Formula & System & Functional & Remark & Result \\
\hline
film of GaTa on a-HfO2 & - & r2SCAN with HSE06 band edges & a learned potential made the glass; doubtful & p-type Schottky barrier 4.003 eV \\
interface of InxAl1−xAs (x = 0.1875) with InxAl1−xP (x = 0.75) on InP(001) & - & HSE06 with spin–orbit coupling & - & conduction band offset Ec(In0.75Al0.25P) − Ec(In0.1875Al0.8125As) -0.157 eV; valence band offset Ev(In0.1875Al0.8125As) − Ev(In0.75Al0.25P) 0.162 eV; calculated energy gap of In0.1875Al0.8125As 1.753 eV; calculated energy gap of In0.75Al0.25P 1.759 eV \\
hexagonal nickel arsenide (10-10)/tetragonal bismuth oxychloride (001) stack & - & r2SCAN+rVV10 & this method failed a lab check: work of separation & ideal work of separation (W_sep) 0.27 J m⁻² \\
B2 HoRh (110)/tetragonal tin dioxide (110) & - & r2SCAN+rVV10 with HSE06 band edges & this method failed a lab check: a barrier's change between two metals on one substrate; 4f levels left out & n-type Schottky barrier -0.44 eV; p-type Schottky barrier 3.29 eV \\
cubic zinc sulfide (110)/cubic aluminum phosphide (110) & - & r2SCAN+rVV10 with dielectric-dependent hybrid r2SCAN band edges & - & valence band offset Ev(ZnS) − Ev(AlP) -0.82 eV \\
crystalline Mo3TiC4 on amorphous HfO2 & - & r2SCAN & a learned potential made the glass & Φm of the separated electrode 3.996 eV; unrelaxed work of separation 1.312 J m⁻² \\
CoSi2(001)/Si0.5Ge0.5(001) interface with Bi substituted for Ge or Si & 1.62×10¹⁴ cm⁻² & r2SCAN & a lone dopant may differ; an idealized interface; this method failed its lab check & n-type SBH modulation by the interfacial dopant, relative to the undoped contact -0.11 eV \\
P-6m2 InSe(0001) on P42/mbc PdSe(100) & - & r2SCAN+rVV10 & - & ideal work of separation (W_sep) 0.32 J m⁻²; d_min (film–substrate) 2.71 angstrom; interfacial dipole energy -0.46 eV \\
film of a-Y0.6Hf0.4O1.46N0.16 on monolayer tungsten disulfide & - & r2SCAN & a learned potential made the glass; this method failed its lab check & density of the dielectric 6.776 g/cc; high-frequency dielectric constant of the insulator 4.233 \\
La substituting for Ni at the NiSi(001)/Si(001) interface & 0.56×10¹⁴ cm⁻² & r2SCAN & another sort of site lies lower; the contact is strongly strained; an idealized interface; this method failed its lab check & E_seg (relative to bulk NiSi) -4.08 eV \\
film of crystalline Zr3TiN4 on a-HfO2, with 2 interfacial O atoms per nm² & - & r2SCAN with HSE06 band edges & a learned potential made the glass; doubtful & p-type Schottky barrier 3.96 eV \\
cubic gallium antimonide (110)/cubic boron arsenide (110) stack & - & r2SCAN+rVV10 & - & ideal work of separation (W_sep) 1.28 J m⁻²; d_min (film–substrate) 2.14 angstrom; interfacial dipole energy -0.86 eV \\